First-principles data

With r2SCAN, we obtain for Zr2PbC [P63/mmc] a shear modulus of 76 GPa and an E of 190 GPa.
Calculations on L12 FeNi3 with PBEsol+DMFT at 600 K with a fixed double counting yield a relative DMFT spectral weight of the magnetic ions at the poorer gap edge (taken as 0 for no gap or a gap set by a wide band) of 0.00 % and an average long-lived magnetic moment of the Fe atoms from DMFT of 2.56 μB.
Calculations on Y12Al3O5 [Ia-3d] with r2SCAN yield an E_form of -1.65 eV per atom.
With r2SCAN, we obtain for the C14 WBe2 (10-10) surface [P63/mmc] a surface energy per unit area of 3.51 J m-2.
With derived from r2SCAN and from AFQMC on cohesion (with the RPA's size correction), we obtain for magnesium tetraboride [Pnma] a volumetric cohesive energy from auxiliary-field quantum Monte Carlo of 0.5907 eV/Å³.
With r2SCAN, we obtain for KIrS2 [R-3m] an E_form of -0.88 eV per atom.
With r2SCAN, we obtain for Na3As-type lithium phosphide a shear modulus of 36 GPa and an E of 84 GPa.
Calculations on Sc3AlO6 [R-3] with r2SCANh yield an E_form of -3.76 eV per atom.
Calculations on Rb3Au2Br [P4/mmm] with AFQMC on the volume (with the RPA's size correction) yield a V0 (AFQMC) of 34.01 Å^3/atom, a ΔV/V (AFQMC − DFT) of -2.2 % and a bulk modulus K calculated with AFQMC of 18.7 GPa.
Calculations on double perovskite NiMnIn2O6 with r2SCAN+U yield an E_form of -1.75 eV per atom.
With r2SCAN, we obtain for ZrSi2O6 [C2/c] a volume per atom of 12.8 Å^3/atom.
With r2SCAN, we obtain for BaSr2O3 [Fddd] a bulk modulus of 86 GPa.